Calculated properties

Q: What does DFT-PBEsol give for TiPdAu (I4mm) (remark: without LO-TO splitting)?
A: The highest zone-center phonon is 218 cm⁻¹.

Task: estimate the DFT-r2SCAN result for the Zr2S(11-20) surface (P-3m1) (14.1 Å thick film).
Answer: surface energy 1.74 J/m²

Q: What does PET-OMat-S (machine-learned potential) give for the Fe3Co2Ni(11-20) surface (P3m1) (7.3 Å thick film) (remark: not the ground state)?
A: The surface energy is 2.41 J/m².

Q: What does DFT-r2SCAN give for Zn substituting for Sn in Zr5SnSb2 (C2/c) (1 in 4)?
A: The substitution energy is 0.02 eV.